Relaxed structures from a DFT study of an adlayer of vtms on Al/Cu-terminated η2-CuAl(001) (axes b < c < a)

They can include metastable forms and reference structures, such as a clean host or a free molecule. Learned potentials proposed many of the starting structures, and made any amorphous part.

A slab (Al72C10Cu66H24Si2), relaxed in rev-vdW-DF2 with the first 96 atoms held:
174
Lattice="12.7364 0 0 -3.9308 11.6078 0 0 0 30" pbc="T T F"
Al 2.988 1.012 6
Al 9.356 1.012 6
Cu 0.957 2.48 6.026
Cu 7.325 2.48 6.026
Al 1.677 4.881 6
Al 8.045 4.881 6
Cu -0.354 6.35 6.026
Cu 6.015 6.35 6.026
Al 0.367 8.75 6
Al 6.735 8.75 6
Cu -1.664 10.219 6.026
Cu 4.704 10.219 6.026
Al 0.236 0.08 6.053
Al 6.604 0.08 6.053
Al -1.074 3.949 6.053
Al 5.294 3.949 6.053
Al -2.385 7.819 6.053
Al 3.984 7.819 6.053
Cu 3.058 3.192 7.314
Cu 9.426 3.192 7.314
Cu 1.748 7.061 7.314
Cu 8.116 7.061 7.314
Cu 0.438 10.931 7.314
Cu 6.806 10.931 7.314
Cu 5.284 1.789 7.399
Cu 11.652 1.789 7.399
Cu 3.973 5.659 7.399
Cu 10.341 5.659 7.399
Cu 2.663 9.528 7.399
Cu 9.031 9.528 7.399
Al 0.909 2.464 8.638
Al 7.277 2.464 8.638
Al -0.401 6.334 8.638
Al 5.967 6.334 8.638
Al -1.711 10.203 8.638
Al 4.657 10.203 8.638
Al 3.487 1.181 8.86
Al 9.855 1.181 8.86
Al 2.177 5.05 8.86
Al 8.545 5.05 8.86
Al 0.866 8.919 8.86
Al 7.235 8.919 8.86
Al 4.754 3.767 9.083
Al 11.123 3.767 9.083
Al 3.444 7.636 9.083
Al 9.812 7.636 9.083
Al 2.134 11.505 9.083
Al 8.502 11.505 9.083
Cu 1.69 0.572 10.321
Cu 8.059 0.572 10.321
Cu 0.38 4.442 10.321
Cu 6.748 4.442 10.321
Cu -0.93 8.311 10.321
Cu 5.438 8.311 10.321
Cu 2.605 3.039 10.406
Cu 8.974 3.039 10.406
Cu 1.295 6.908 10.406
Cu 7.663 6.908 10.406
Cu -0.015 10.777 10.406
Cu 6.353 10.777 10.406
Al 3.986 1.35 11.72
Al 10.354 1.35 11.72
Al 0.37 2.282 11.668
Al 6.738 2.282 11.668
Cu 4.707 3.75 11.694
Cu 11.075 3.75 11.694
Al 2.676 5.219 11.72
Al 9.044 5.219 11.72
Al -0.941 6.151 11.668
Al 5.427 6.151 11.668
Cu 3.397 7.62 11.694
Cu 9.765 7.62 11.694
Al 1.366 9.088 11.72
Al 7.734 9.088 11.72
Al -2.251 10.02 11.668
Al 4.117 10.02 11.668
Cu 2.086 11.489 11.694
Cu 8.455 11.489 11.694
Cu 1.75 0.593 12.982
Cu 8.119 0.593 12.982
Cu 0.44 4.462 12.982
Cu 6.808 4.462 12.982
Cu -0.87 8.331 12.982
Cu 5.498 8.331 12.982
Cu 2.666 3.059 13.067
Cu 9.034 3.059 13.067
Cu 1.355 6.928 13.067
Cu 7.723 6.928 13.067
Cu 0.045 10.798 13.067
Cu 6.413 10.798 13.067
Al 4.659 3.734 14.305
Al 11.028 3.734 14.305
Al 3.349 7.604 14.305
Al 9.717 7.604 14.305
Al 2.039 11.473 14.305
Al 8.407 11.473 14.305
Al 0.843 2.425 14.531
Al 7.211 2.425 14.531
Al -0.389 6.358 14.632
Al 5.979 6.358 14.632
Al -1.767 10.179 14.55
Al 4.602 10.179 14.55
Al 2.161 5 14.704
Al 8.53 5 14.704
Al 3.437 1.173 14.774
Al 9.806 1.173 14.775
Al 0.812 8.946 14.754
Al 7.181 8.946 14.754
Cu -0.038 4.306 16.041
Cu 6.33 4.306 16.041
Cu 4.132 5.678 15.99
Cu 10.5 5.678 15.99
Cu 5.43 1.895 16.099
Cu 11.798 1.895 16.099
Cu 2.822 9.579 16.079
Cu 9.19 9.579 16.079
Cu 1.237 0.426 16.159
Cu 7.605 0.426 16.159
Cu -1.397 8.124 16.188
Cu 4.971 8.124 16.188
Al 2.651 7.334 17.124
Al 9.02 7.334 17.124
Al 1.379 11.264 17.147
Al 7.747 11.264 17.147
Cu 2.042 4.999 17.177
Cu 8.411 4.999 17.177
Cu 3.357 1.171 17.285
Cu 9.725 1.171 17.285
Al 1.412 2.661 17.256
Al 7.78 2.661 17.256
Cu 0.704 8.829 17.255
Cu 7.072 8.829 17.255
Al -1.277 10.344 17.313
Al 5.091 10.344 17.313
Al 4.222 3.647 17.605
Al 10.591 3.647 17.606
Al -0.13 6.362 17.64
Al 6.239 6.362 17.64
C -1.357 4.275 19.365
C 5.01 4.274 19.364
C -0.973 5.768 19.384
C 5.396 5.767 19.384
H -1.896 6.388 19.408
H 4.474 6.388 19.41
H -0.467 3.639 19.531
H 5.899 3.637 19.532
H 2.253 5.475 20.028
H 8.622 5.469 20.026
H 1.054 8.382 20.049
H 7.426 8.377 20.051
H 4.295 4.032 20.173
H 10.665 4.032 20.173
H -0.509 8.692 20.835
H 5.865 8.688 20.84
C 1.654 5.28 20.934
C 8.023 5.273 20.931
Si 0.035 6.244 20.907
Si 6.406 6.24 20.907
C 0.415 8.094 20.901
C 6.788 8.088 20.904
H 1.48 4.194 20.987
H 7.848 4.187 20.982
H 2.266 5.561 21.806
H 8.636 5.552 21.803
H 0.939 8.389 21.825
H 7.314 8.381 21.827
H -1.219 4.789 22.521
H 5.151 4.784 22.52
C 5.439 5.845 22.478
C -0.933 5.851 22.477
H 4.518 6.446 22.534
H -1.855 6.451 22.532
H -0.333 6.075 23.374
H 6.039 6.067 23.374

A slab (Al72C10Cu66H24Si2), relaxed in rev-vdW-DF2 with the first 96 atoms held:
174
Lattice="12.7364 0 0 -3.9308 11.6078 0 0 0 30" pbc="T T F"
Al 2.988 1.012 6
Al 9.356 1.012 6
Cu 0.957 2.48 6.026
Cu 7.325 2.48 6.026
Al 1.677 4.881 6
Al 8.045 4.881 6
Cu -0.354 6.35 6.026
Cu 6.015 6.35 6.026
Al 0.367 8.75 6
Al 6.735 8.75 6
Cu -1.664 10.219 6.026
Cu 4.704 10.219 6.026
Al 0.236 0.08 6.053
Al 6.604 0.08 6.053
Al -1.074 3.949 6.053
Al 5.294 3.949 6.053
Al -2.385 7.819 6.053
Al 3.984 7.819 6.053
Cu 3.058 3.192 7.314
Cu 9.426 3.192 7.314
Cu 1.748 7.061 7.314
Cu 8.116 7.061 7.314
Cu 0.438 10.931 7.314
Cu 6.806 10.931 7.314
Cu 5.284 1.789 7.399
Cu 11.652 1.789 7.399
Cu 3.973 5.659 7.399
Cu 10.341 5.659 7.399
Cu 2.663 9.528 7.399
Cu 9.031 9.528 7.399
Al 0.909 2.464 8.638
Al 7.277 2.464 8.638
Al -0.401 6.334 8.638
Al 5.967 6.334 8.638
Al -1.711 10.203 8.638
Al 4.657 10.203 8.638
Al 3.487 1.181 8.86
Al 9.855 1.181 8.86
Al 2.177 5.05 8.86
Al 8.545 5.05 8.86
Al 0.866 8.919 8.86
Al 7.235 8.919 8.86
Al 4.754 3.767 9.083
Al 11.123 3.767 9.083
Al 3.444 7.636 9.083
Al 9.812 7.636 9.083
Al 2.134 11.505 9.083
Al 8.502 11.505 9.083
Cu 1.69 0.572 10.321
Cu 8.059 0.572 10.321
Cu 0.38 4.442 10.321
Cu 6.748 4.442 10.321
Cu -0.93 8.311 10.321
Cu 5.438 8.311 10.321
Cu 2.605 3.039 10.406
Cu 8.974 3.039 10.406
Cu 1.295 6.908 10.406
Cu 7.663 6.908 10.406
Cu -0.015 10.777 10.406
Cu 6.353 10.777 10.406
Al 3.986 1.35 11.72
Al 10.354 1.35 11.72
Al 0.37 2.282 11.668
Al 6.738 2.282 11.668
Cu 4.707 3.75 11.694
Cu 11.075 3.75 11.694
Al 2.676 5.219 11.72
Al 9.044 5.219 11.72
Al -0.941 6.151 11.668
Al 5.427 6.151 11.668
Cu 3.397 7.62 11.694
Cu 9.765 7.62 11.694
Al 1.366 9.088 11.72
Al 7.734 9.088 11.72
Al -2.251 10.02 11.668
Al 4.117 10.02 11.668
Cu 2.086 11.489 11.694
Cu 8.455 11.489 11.694
Cu 1.75 0.593 12.982
Cu 8.119 0.593 12.982
Cu 0.44 4.462 12.982
Cu 6.808 4.462 12.982
Cu -0.87 8.331 12.982
Cu 5.498 8.331 12.982
Cu 2.666 3.059 13.067
Cu 9.034 3.059 13.067
Cu 1.355 6.928 13.067
Cu 7.723 6.928 13.067
Cu 0.045 10.798 13.067
Cu 6.413 10.798 13.067
Al 4.659 3.734 14.305
Al 11.028 3.734 14.305
Al 3.349 7.604 14.305
Al 9.717 7.604 14.305
Al 2.039 11.473 14.305
Al 8.407 11.473 14.305
Al -1.778 10.164 14.531
Al 4.59 10.164 14.531
Al 0.921 2.489 14.632
Al 7.29 2.489 14.632
Al -0.456 6.31 14.55
Al 5.912 6.31 14.55
Al 3.471 1.13 14.704
Al 9.84 1.13 14.704
Al 2.123 5.077 14.754
Al 8.491 5.077 14.754
Al 0.817 8.911 14.774
Al 7.185 8.911 14.775
Cu 1.272 0.437 16.042
Cu 7.64 0.436 16.042
Cu 5.442 1.808 15.99
Cu 11.81 1.808 15.99
Cu 4.132 5.71 16.079
Cu 10.501 5.71 16.079
Cu 2.809 9.633 16.099
Cu 9.177 9.634 16.099
Cu -0.087 4.255 16.188
Cu 6.281 4.255 16.188
Cu -1.384 8.165 16.16
Cu 4.984 8.165 16.16
Al 3.961 3.464 17.125
Al 10.329 3.464 17.125
Al 2.689 7.395 17.147
Al 9.057 7.395 17.147
Cu 3.352 1.129 17.178
Cu 9.72 1.129 17.177
Cu 2.014 4.96 17.255
Cu 8.382 4.96 17.255
Al 0.033 6.475 17.313
Al 6.401 6.475 17.313
Cu 0.736 8.909 17.285
Cu 7.104 8.909 17.285
Al -1.209 10.4 17.256
Al 5.159 10.4 17.256
Al 1.18 2.493 17.641
Al 7.548 2.493 17.641
Al 1.601 11.386 17.606
Al 7.969 11.386 17.606
C -0.051 0.408 19.366
C 6.319 0.406 19.366
C 0.335 1.9 19.384
C 6.702 1.899 19.384
H -0.588 2.521 19.406
H 5.779 2.518 19.404
H -3.093 11.379 19.536
H 3.28 11.379 19.533
H 3.558 1.6 20.033
H 9.929 1.619 20.037
H 2.364 4.512 20.048
H 8.717 4.52 20.049
H 5.605 0.162 20.174
H 11.969 0.166 20.173
H 0.8 4.824 20.831
H 7.151 4.824 20.831
C 2.958 1.409 20.939
C 9.327 1.421 20.941
Si 1.341 2.377 20.908
Si 7.705 2.38 20.908
C 1.723 4.226 20.899
C 8.077 4.231 20.901
H 2.781 0.324 20.995
H 9.157 0.334 20.992
H 3.57 1.692 21.81
H 9.936 1.704 21.815
H 2.245 4.522 21.823
H 8.598 4.53 21.825
H 0.081 0.928 22.523
H 6.451 0.923 22.521
C 0.37 1.989 22.478
C 6.735 1.986 22.477
H -0.55 2.591 22.53
H 5.812 2.584 22.53
H 0.969 2.213 23.375
H 7.332 2.211 23.375

A slab (Al72C15Cu66H36Si3), relaxed in rev-vdW-DF2 with the first 96 atoms held:
192
Lattice="12.7364 0 0 -3.9308 11.6078 0 0 0 30" pbc="T T F"
Al 2.988 1.012 6
Al 9.356 1.012 6
Cu 0.957 2.48 6.026
Cu 7.325 2.48 6.026
Al 1.677 4.881 6
Al 8.045 4.881 6
Cu -0.354 6.35 6.026
Cu 6.015 6.35 6.026
Al 0.367 8.75 6
Al 6.735 8.75 6
Cu -1.664 10.219 6.026
Cu 4.704 10.219 6.026
Al 0.236 0.08 6.053
Al 6.604 0.08 6.053
Al -1.074 3.949 6.053
Al 5.294 3.949 6.053
Al -2.385 7.819 6.053
Al 3.984 7.819 6.053
Cu 3.058 3.192 7.314
Cu 9.426 3.192 7.314
Cu 1.748 7.061 7.314
Cu 8.116 7.061 7.314
Cu 0.438 10.931 7.314
Cu 6.806 10.931 7.314
Cu 5.284 1.789 7.399
Cu 11.652 1.789 7.399
Cu 3.973 5.659 7.399
Cu 10.341 5.659 7.399
Cu 2.663 9.528 7.399
Cu 9.031 9.528 7.399
Al 0.909 2.464 8.638
Al 7.277 2.464 8.638
Al -0.401 6.334 8.638
Al 5.967 6.334 8.638
Al -1.711 10.203 8.638
Al 4.657 10.203 8.638
Al 3.487 1.181 8.86
Al 9.855 1.181 8.86
Al 2.177 5.05 8.86
Al 8.545 5.05 8.86
Al 0.866 8.919 8.86
Al 7.235 8.919 8.86
Al 4.754 3.767 9.083
Al 11.123 3.767 9.083
Al 3.444 7.636 9.083
Al 9.812 7.636 9.083
Al 2.134 11.505 9.083
Al 8.502 11.505 9.083
Cu 1.69 0.572 10.321
Cu 8.059 0.572 10.321
Cu 0.38 4.442 10.321
Cu 6.748 4.442 10.321
Cu -0.93 8.311 10.321
Cu 5.438 8.311 10.321
Cu 2.605 3.039 10.406
Cu 8.974 3.039 10.406
Cu 1.295 6.908 10.406
Cu 7.663 6.908 10.406
Cu -0.015 10.777 10.406
Cu 6.353 10.777 10.406
Al 3.986 1.35 11.72
Al 10.354 1.35 11.72
Al 0.37 2.282 11.668
Al 6.738 2.282 11.668
Cu 4.707 3.75 11.694
Cu 11.075 3.75 11.694
Al 2.676 5.219 11.72
Al 9.044 5.219 11.72
Al -0.941 6.151 11.668
Al 5.427 6.151 11.668
Cu 3.397 7.62 11.694
Cu 9.765 7.62 11.694
Al 1.366 9.088 11.72
Al 7.734 9.088 11.72
Al -2.251 10.02 11.668
Al 4.117 10.02 11.668
Cu 2.086 11.489 11.694
Cu 8.455 11.489 11.694
Cu 1.75 0.593 12.982
Cu 8.119 0.593 12.982
Cu 0.44 4.462 12.982
Cu 6.808 4.462 12.982
Cu -0.87 8.331 12.982
Cu 5.498 8.331 12.982
Cu 2.666 3.059 13.067
Cu 9.034 3.059 13.067
Cu 1.355 6.928 13.067
Cu 7.723 6.928 13.067
Cu 0.045 10.798 13.067
Cu 6.413 10.798 13.067
Al 4.659 3.734 14.305
Al 11.028 3.734 14.305
Al 3.349 7.604 14.305
Al 9.717 7.604 14.305
Al 2.039 11.473 14.305
Al 8.407 11.473 14.305
Al 0.842 2.437 14.541
Al -0.46 6.289 14.523
Al 5.885 6.308 14.519
Al 7.292 2.444 14.632
Al -1.701 10.234 14.637
Al 4.673 10.238 14.641
Al 3.424 1.213 14.74
Al 9.832 1.175 14.738
Al 8.514 5.077 14.733
Al 0.853 8.876 14.695
Al 7.216 8.864 14.719
Al 2.143 5.034 14.765
Cu 5.409 1.875 16.012
Cu 6.345 4.301 16.036
Cu -1.339 8.168 16.035
Cu 2.829 9.546 15.985
Cu 9.187 9.551 16.004
Cu 11.807 1.848 16.081
Cu 4.147 5.714 16.11
Cu 10.512 5.753 16.092
Cu 5.013 8.18 16.052
Cu 1.21 0.389 16.208
Cu 7.575 0.414 16.189
Cu -0.062 4.285 16.161
Al 10.275 3.493 17.122
Al 1.367 11.231 17.121
Al 7.679 11.217 17.132
Cu 3.352 1.075 17.225
Cu 9.649 1.11 17.236
Al 1.478 2.647 17.24
Cu 8.41 5.072 17.216
Al 0.139 6.521 17.235
Al 6.438 6.5 17.244
Cu 0.748 8.871 17.157
Cu 7.092 8.864 17.193
Cu 2.103 5.026 17.268
Al 7.511 2.601 17.625
Al 4.26 3.569 17.612
Al 2.937 7.491 17.599
Al 9.327 7.499 17.593
Al -1.46 10.23 17.625
Al 4.9 10.258 17.669
H 3.045 10.258 19.327
C 6.479 2.67 19.367
C 5.253 3.6 19.376
H 5.597 4.657 19.428
C 3.64 8.167 19.375
C 9.78 8.251 19.419
C -1.95 9.421 19.422
C 3.989 9.669 19.383
H 6.178 1.619 19.542
H -1.084 5.433 19.547
H 4.536 7.553 19.601
H 8.776 8.659 19.652
H -0.954 9.093 19.78
H 8.637 5.125 19.907
H 2.832 1.397 20.042
H 2.107 4.503 20.084
H -2.269 10.229 20.105
H 9.489 0.866 20.174
H 7.193 2.935 20.169
H 2.893 7.924 20.155
H -0.162 6.74 20.347
H 7.23 9.895 20.367
C -1.019 6.055 20.458
C 8.7 5.713 20.84
Si 10.1 6.978 20.771
H 4.262 0.824 20.928
C 3.468 1.588 20.924
Si 4.182 3.335 20.907
H 6.534 8.352 20.919
C 2.779 4.595 20.955
H 3.174 5.624 20.959
H 7.721 6.197 20.99
Si 4.835 10.206 20.982
C 8.953 0.472 21.055
H 7.974 0.973 21.099
C 6.551 9.438 21.105
H -0.781 5.375 21.293
H 8.852 5.003 21.669
H 2.849 1.428 21.821
H 2.165 4.47 21.862
H 9.52 0.77 21.952
H 6.986 9.602 22.104
C -2.509 7.84 22.443
H 2.776 10.039 22.395
H 6.052 2.825 22.502
C 5.236 3.563 22.456
H 5.692 4.566 22.478
H 3.738 8.548 22.514
H -1.689 8.574 22.452
C 3.803 9.646 22.459
H 9.295 8.377 22.678
H -2.322 7.116 23.251
H 4.63 3.449 23.369
H 4.241 10.004 23.404

A slab (Al72C15Cu66H36Si3), relaxed in rev-vdW-DF2 with the first 96 atoms held:
192
Lattice="12.7364 0 0 -3.9308 11.6078 0 0 0 30" pbc="T T F"
Al 2.988 1.012 6
Al 9.356 1.012 6
Cu 0.957 2.48 6.026
Cu 7.325 2.48 6.026
Al 1.677 4.881 6
Al 8.045 4.881 6
Cu -0.354 6.35 6.026
Cu 6.015 6.35 6.026
Al 0.367 8.75 6
Al 6.735 8.75 6
Cu -1.664 10.219 6.026
Cu 4.704 10.219 6.026
Al 0.236 0.08 6.053
Al 6.604 0.08 6.053
Al -1.074 3.949 6.053
Al 5.294 3.949 6.053
Al -2.385 7.819 6.053
Al 3.984 7.819 6.053
Cu 3.058 3.192 7.314
Cu 9.426 3.192 7.314
Cu 1.748 7.061 7.314
Cu 8.116 7.061 7.314
Cu 0.438 10.931 7.314
Cu 6.806 10.931 7.314
Cu 5.284 1.789 7.399
Cu 11.652 1.789 7.399
Cu 3.973 5.659 7.399
Cu 10.341 5.659 7.399
Cu 2.663 9.528 7.399
Cu 9.031 9.528 7.399
Al 0.909 2.464 8.638
Al 7.277 2.464 8.638
Al -0.401 6.334 8.638
Al 5.967 6.334 8.638
Al -1.711 10.203 8.638
Al 4.657 10.203 8.638
Al 3.487 1.181 8.86
Al 9.855 1.181 8.86
Al 2.177 5.05 8.86
Al 8.545 5.05 8.86
Al 0.866 8.919 8.86
Al 7.235 8.919 8.86
Al 4.754 3.767 9.083
Al 11.123 3.767 9.083
Al 3.444 7.636 9.083
Al 9.812 7.636 9.083
Al 2.134 11.505 9.083
Al 8.502 11.505 9.083
Cu 1.69 0.572 10.321
Cu 8.059 0.572 10.321
Cu 0.38 4.442 10.321
Cu 6.748 4.442 10.321
Cu -0.93 8.311 10.321
Cu 5.438 8.311 10.321
Cu 2.605 3.039 10.406
Cu 8.974 3.039 10.406
Cu 1.295 6.908 10.406
Cu 7.663 6.908 10.406
Cu -0.015 10.777 10.406
Cu 6.353 10.777 10.406
Al 3.986 1.35 11.72
Al 10.354 1.35 11.72
Al 0.37 2.282 11.668
Al 6.738 2.282 11.668
Cu 4.707 3.75 11.694
Cu 11.075 3.75 11.694
Al 2.676 5.219 11.72
Al 9.044 5.219 11.72
Al -0.941 6.151 11.668
Al 5.427 6.151 11.668
Cu 3.397 7.62 11.694
Cu 9.765 7.62 11.694
Al 1.366 9.088 11.72
Al 7.734 9.088 11.72
Al -2.251 10.02 11.668
Al 4.117 10.02 11.668
Cu 2.086 11.489 11.694
Cu 8.455 11.489 11.694
Cu 1.75 0.593 12.982
Cu 8.119 0.593 12.982
Cu 0.44 4.462 12.982
Cu 6.808 4.462 12.982
Cu -0.87 8.331 12.982
Cu 5.498 8.331 12.982
Cu 2.666 3.059 13.067
Cu 9.034 3.059 13.067
Cu 1.355 6.928 13.067
Cu 7.723 6.928 13.067
Cu 0.045 10.798 13.067
Cu 6.413 10.798 13.067
Al 4.659 3.734 14.305
Al 11.028 3.734 14.305
Al 3.349 7.604 14.305
Al 9.717 7.604 14.305
Al 2.039 11.473 14.305
Al 8.407 11.473 14.305
Al 0.842 2.437 14.541
Al -0.46 6.289 14.523
Al 5.885 6.308 14.519
Al 7.292 2.444 14.632
Al -1.701 10.234 14.637
Al 4.673 10.238 14.641
Al 3.424 1.213 14.74
Al 9.832 1.175 14.738
Al 8.514 5.077 14.733
Al 0.854 8.876 14.695
Al 7.216 8.864 14.719
Al 2.143 5.034 14.765
Cu 5.409 1.875 16.012
Cu 6.345 4.301 16.036
Cu -1.339 8.168 16.034
Cu 2.829 9.546 15.984
Cu 9.187 9.551 16.004
Cu 11.807 1.848 16.081
Cu 4.148 5.714 16.11
Cu 10.512 5.753 16.092
Cu 5.013 8.18 16.052
Cu 1.21 0.389 16.208
Cu 7.576 0.414 16.189
Cu -0.061 4.285 16.161
Al 10.275 3.493 17.122
Al 1.367 11.231 17.121
Al 7.679 11.217 17.132
Cu 3.352 1.075 17.224
Cu 9.65 1.11 17.236
Al 1.478 2.647 17.239
Cu 8.41 5.072 17.216
Al 0.139 6.521 17.235
Al 6.439 6.5 17.244
Cu 0.748 8.871 17.157
Cu 7.092 8.864 17.193
Cu 2.103 5.026 17.268
Al 7.511 2.601 17.625
Al 4.26 3.569 17.613
Al 2.937 7.492 17.599
Al 9.327 7.498 17.593
Al -1.459 10.23 17.625
Al 4.901 10.258 17.669
H 3.046 10.259 19.328
C 6.48 2.669 19.367
C 5.253 3.598 19.376
H 5.597 4.656 19.43
C 3.641 8.167 19.375
C 9.781 8.25 19.419
C -1.949 9.421 19.422
C 3.99 9.67 19.383
H 6.179 1.617 19.542
H -1.081 5.432 19.546
H 4.536 7.554 19.601
H 8.778 8.657 19.653
H -0.953 9.093 19.78
H 8.641 5.123 19.906
H 2.823 1.401 20.039
H 2.111 4.509 20.086
H -2.269 10.229 20.105
H 9.493 0.866 20.172
H 7.193 2.934 20.169
H 2.893 7.925 20.155
H -0.158 6.739 20.344
H 7.232 9.893 20.362
C -1.015 6.054 20.456
C 8.703 5.711 20.839
Si 10.103 6.976 20.77
H 4.254 0.82 20.918
C 3.462 1.587 20.919
Si 4.182 3.332 20.907
H 6.535 8.352 20.919
C 2.782 4.596 20.958
H 3.18 5.624 20.966
H 7.724 6.195 20.988
Si 4.838 10.207 20.981
C 8.957 0.473 21.053
H 7.978 0.974 21.097
C 6.553 9.438 21.102
H -0.777 5.374 21.291
H 8.855 5.001 21.669
H 2.846 1.425 21.818
H 2.167 4.47 21.864
H 9.525 0.77 21.95
H 6.991 9.604 22.099
C -2.506 7.838 22.442
H 2.78 10.042 22.395
H 6.049 2.81 22.5
C 5.236 3.552 22.456
H 5.697 4.553 22.48
H -1.686 8.573 22.451
H 3.742 8.55 22.515
C 3.807 9.648 22.459
H 9.298 8.373 22.678
H -2.318 7.113 23.25
H 4.63 3.438 23.368
H 4.246 10.006 23.403

A slab (Al72C15Cu66H36Si3), relaxed in rev-vdW-DF2 with the first 96 atoms held:
192
Lattice="12.7364 0 0 -3.9308 11.6078 0 0 0 30" pbc="T T F"
Al 2.988 1.012 6
Al 9.356 1.012 6
Cu 0.957 2.48 6.026
Cu 7.325 2.48 6.026
Al 1.677 4.881 6
Al 8.045 4.881 6
Cu -0.354 6.35 6.026
Cu 6.015 6.35 6.026
Al 0.367 8.75 6
Al 6.735 8.75 6
Cu -1.664 10.219 6.026
Cu 4.704 10.219 6.026
Al 0.236 0.08 6.053
Al 6.604 0.08 6.053
Al -1.074 3.949 6.053
Al 5.294 3.949 6.053
Al -2.385 7.819 6.053
Al 3.984 7.819 6.053
Cu 3.058 3.192 7.314
Cu 9.426 3.192 7.314
Cu 1.748 7.061 7.314
Cu 8.116 7.061 7.314
Cu 0.438 10.931 7.314
Cu 6.806 10.931 7.314
Cu 5.284 1.789 7.399
Cu 11.652 1.789 7.399
Cu 3.973 5.659 7.399
Cu 10.341 5.659 7.399
Cu 2.663 9.528 7.399
Cu 9.031 9.528 7.399
Al 0.909 2.464 8.638
Al 7.277 2.464 8.638
Al -0.401 6.334 8.638
Al 5.967 6.334 8.638
Al -1.711 10.203 8.638
Al 4.657 10.203 8.638
Al 3.487 1.181 8.86
Al 9.855 1.181 8.86
Al 2.177 5.05 8.86
Al 8.545 5.05 8.86
Al 0.866 8.919 8.86
Al 7.235 8.919 8.86
Al 4.754 3.767 9.083
Al 11.123 3.767 9.083
Al 3.444 7.636 9.083
Al 9.812 7.636 9.083
Al 2.134 11.505 9.083
Al 8.502 11.505 9.083
Cu 1.69 0.572 10.321
Cu 8.059 0.572 10.321
Cu 0.38 4.442 10.321
Cu 6.748 4.442 10.321
Cu -0.93 8.311 10.321
Cu 5.438 8.311 10.321
Cu 2.605 3.039 10.406
Cu 8.974 3.039 10.406
Cu 1.295 6.908 10.406
Cu 7.663 6.908 10.406
Cu -0.015 10.777 10.406
Cu 6.353 10.777 10.406
Al 3.986 1.35 11.72
Al 10.354 1.35 11.72
Al 0.37 2.282 11.668
Al 6.738 2.282 11.668
Cu 4.707 3.75 11.694
Cu 11.075 3.75 11.694
Al 2.676 5.219 11.72
Al 9.044 5.219 11.72
Al -0.941 6.151 11.668
Al 5.427 6.151 11.668
Cu 3.397 7.62 11.694
Cu 9.765 7.62 11.694
Al 1.366 9.088 11.72
Al 7.734 9.088 11.72
Al -2.251 10.02 11.668
Al 4.117 10.02 11.668
Cu 2.086 11.489 11.694
Cu 8.455 11.489 11.694
Cu 1.75 0.593 12.982
Cu 8.119 0.593 12.982
Cu 0.44 4.462 12.982
Cu 6.808 4.462 12.982
Cu -0.87 8.331 12.982
Cu 5.498 8.331 12.982
Cu 2.666 3.059 13.067
Cu 9.034 3.059 13.067
Cu 1.355 6.928 13.067
Cu 7.723 6.928 13.067
Cu 0.045 10.798 13.067
Cu 6.413 10.798 13.067
Al 4.659 3.734 14.305
Al 11.028 3.734 14.305
Al 3.349 7.604 14.305
Al 9.717 7.604 14.305
Al 2.039 11.473 14.305
Al 8.407 11.473 14.305
Al 5.897 6.31 14.534
Al -1.794 10.17 14.525
Al 4.599 10.157 14.527
Al 0.918 2.498 14.631
Al 7.293 2.499 14.641
Al -0.39 6.321 14.629
Al 3.468 1.131 14.709
Al 9.844 1.136 14.703
Al 2.155 5.044 14.735
Al 8.489 5.085 14.724
Al 0.831 8.944 14.737
Al 7.201 8.906 14.78
Cu 1.271 0.44 16.035
Cu 7.655 0.435 16.03
Cu 5.44 1.811 15.996
Cu 11.82 1.802 15.992
Cu 10.471 5.739 16.005
Cu 4.133 5.724 16.081
Cu -1.348 8.165 16.065
Cu 2.827 9.633 16.092
Cu 9.214 9.57 16.146
Cu -0.094 4.291 16.174
Cu 6.269 4.262 16.187
Cu 4.998 8.157 16.176
Al 3.928 3.479 17.123
Al 10.374 3.493 17.117
Al 2.613 7.381 17.137
Cu 3.353 1.12 17.182
Cu 9.742 1.14 17.18
Cu 8.414 4.918 17.195
Cu 1.979 4.999 17.227
Al 6.554 6.511 17.224
Cu 0.73 8.952 17.216
Al 5.211 10.397 17.225
Cu 7.174 8.888 17.293
Al -1.25 10.374 17.251
Al 1.174 2.532 17.622
Al 7.56 2.491 17.624
Al -0.146 6.488 17.604
Al 1.609 11.385 17.609
Al 8.011 11.375 17.625
Al 9.325 7.362 17.667
C -0.028 0.412 19.393
C 6.338 0.368 19.379
C 0.341 1.905 19.357
C 6.724 1.86 19.36
C -1.118 6.478 19.373
H 3.329 11.357 19.44
H -0.563 2.536 19.471
H 5.83 2.502 19.482
C 10.239 7.174 19.474
H -3.029 11.413 19.472
H -1.207 5.392 19.557
H -2.337 8.235 19.76
H 3.126 0.777 19.978
H 9.521 0.832 19.996
H 0.291 9.42 20.016
H 7.11 5.432 20.056
H -0.413 6.861 20.136
H 6.546 9.538 20.087
H 7.413 2.117 20.187
H 1.024 2.18 20.184
H 9.622 4.019 20.188
H 6.906 7.192 20.273
H 8.212 9.147 20.557
C 7.369 6.292 20.698
H 1.839 9.058 20.814
C 7.328 9.738 20.84
C 3.707 0.926 20.905
C 10.07 0.93 20.949
Si 9.251 6.385 20.904
C 0.933 9.684 20.875
Si 1.367 11.523 20.888
Si 7.748 11.569 20.906
H 3.912 2.005 20.997
H 10.234 2.001 21.131
C 9.742 4.579 21.132
H 10.776 4.445 21.482
H 9.412 0.553 21.749
H 6.906 6.113 21.684
H 3.064 0.635 21.75
H 0.392 9.402 21.793
H 6.964 9.358 21.808
H 9.07 4.112 21.871
C -0.08 0.301 22.483
C 6.261 0.278 22.469
H 6.578 1.332 22.515
H 0.241 1.353 22.541
C 9.692 7.303 22.495
H 9.381 8.357 22.47
H -3.108 11.279 22.529
H 3.234 11.26 22.534
H -1.954 7.279 22.649
H 5.646 0.073 23.36
H 12.05 0.084 23.376
H 9.219 6.832 23.371
